Computed values

1. W$_3$Hf$_3$C$_5$ [Cm], +0.5% biaxial strain in the (001) plane: PET-OMat-S (machine-learned potential) volume 12 Å³/atom
2. Al$_4$PN$_3$ [P$\bar{4}$3m]: PBEsol lattice constant a 4.656 Å, density 2.976 g/cm³, mean distance to the nearest neighbour 1.992 Å